| Compound | Space group | System | Method | Computed energy gap [eV] | lab value |
|---|---|---|---|---|---|
| Y3PBi2(10-10) surface | No. 164 | 14.6 Å thick | hybrid DFT (HSE06) | 0.0 | - |
| AlRu4Ta2Ti(110) surface | No. 123 | 6.6 Å thick | r²SCAN+SOC | 0.0 | - |
| Ag3Sn | P63/mmc | (0001) surface, 9.5 Å film | rev-vdW-DF2 | 0.0 | bulk Ag3Sn (Pmmn): band gap 0 eV (a metal, no gap) |
| ordered In0.2Al0.8As0.8Sb0.2 | No. 160 | - | hybrid DFT (HSE06) | 1.3 | - |
| CrB-type MnB | - | - | hybrid DFT (HSE06) | 0.0 | MnB (Pnma): band gap 0 eV (a metal, no gap) |
| ZnSiO3 | Pnma | - | Hartree-Fock | 15.7 | - |
| BiHf2Sb5 | No. 8 | - | DFT (PBEsol) | 0.0 | - |
| Ba3SiS4O | R3m | - | DD-r²SCANH | 4.8 | - |
| Cu2PtCo(110) surface | No. 99 | 5.6 Å thick | hybrid DFT (HSE06) | 0.0 | - |
| ordered Cd0.4Zn0.6S0.6Se0.4 | No. 160 | - | hybrid DFT (HSE06) | 1.7 | - |
| Ag3Y4Ca2 | No. 38 | - | rMS-RPBEl | 0.0 | - |
| ordered Sr0.25Ca0.75Cu | No. 156 | - | hybrid DFT (HSE06) | 0.0 | - |
| GaNi2La2(100) surface | No. 15 | 13.6 Å thick | HSE12 | 0.0 | - |
| SnPbSe2(11-20) surface | No. 166 | 10.6 Å thick | mBEEF | 0.0 | - |
| ZrAg2K2S4 | No. 21 | - | r²SCAN50 | 5.4 | - |
| Zn4CsPAs2 | No. 123 | - | hybrid DFT (HSE06) | 0.5 | - |
| Cu2ScYO2Te2 | No. 99 | - | hybrid DFT (HSE06) | 1.3 | - |
| ReSnS4 | No. 51 | ultrathin sheet, 1-layer slab | r²SCAN+rVV10 | 0.0 | - |
| Pd3In | P63/mmc | (0001) surface, 11.3 Å film | DFT (LDA) | 0.0 | - |
| Co8Al | I4/mmm | (001) surface, 7.0 Å film | hybrid DFT (HSE06) | 0.0 | - |
| ordered Mg0.25Zn0.75Rh(11-20) surface | No. 166 | 10.6 Å thick | DFT (LDA) | 0.0 | - |
| Ce2CoIr3B4C2 | C222 | - | DFT (r2SCAN) | 0.0 | - |
| Al5Zn2Ba(100) surface | No. 71 | 10.6 Å thick | r²SCAN+SOC | 0.0 | - |
| Sn2Li4S5O | No. 8 | - | hybrid DFT (HSE06) | 2.9 | - |